First-principles data

With r2SCAN+U, we obtain for vanadium(III) oxide (space group Pbcn, no. 60) a calculated density of 5.06 g/cm3 and an E<sub>compound</sub> − E<sub>competing</sub> phases of 38 meV per atom. When V2O3 (corundum, R-3c) is measured, the density is 4.87 g/cm³ (given as specific gravity).
With DFT-r2SCAN, we obtain for CdTiO3 (space group R3c) a calculated density of 6.12 g/cm3, an E<sub>compound</sub> − E<sub>competing</sub> phases of 30 meV per atom and an E<sub>coh</sub> of 5.37 eV/atom. Measurements on CdTiO3 (orthorhombic, Pnma) find a density of 6.5 g/cm³ (298 K).
With DFT-r2SCAN, we obtain for cubic barium manganite a highest magnetic moment on any atom of 2.44 Bohr magnetons, a saturation magnetisation μ_0M_s of 0.00 T and a FM stabilisation energy against the most favourable competing order of -85.8 meV per magnetic atom. In the lab, BaMnO3 (hexagonal, P63/mmc) shows an ordered moment of 3 μB (for Mn, 1.8 K).
Calculations on U<sub>7</sub>As<sub>2</sub>N<sub>10</sub> (space group P-3m1, no. 164) with DFT-PBEsol yield a PBEsol bandgap without the f bands for the valence state in the Hubbard-I approximation of 0.0 eV.